Calculated properties

r2SCAN predicts that Y substituting for Ra in RaO in Fm-3m (1 in 16) has a lattice constant a of 5.663 Å, a mean distance from the doped site to its 6 nearest neighbours of 2.397 Å and a change in volume per atom of -3.546 %.

r²SCAN+rVV10 predicts that a Ge atom occupying a P lattice site (GeP) (site 2 of 2) in GaAl5N4P2 in Cm (1/8 substitution) (remark: doubtful) has a net spin moment of the cell of 0.333 μB and a largest spin moment on one atom of 0.073 μB.

HSE06 predicts that the (100) face of InAl4Sb5 in I-4 (film thickness 19.7 Å) has an ionization energy of 5.02 eV.

SevenNet-l3i5 (machine-learned potential) predicts that Zr4SiGeAs2Te4 in I-42m (remark: doubtful: it includes the strain energy of another functional's geometry) has an energy of mixing from Zr2GeAsTe2 and Zr2SiAsTe2 in the P-4m2 structure of 0.916 meV/atom.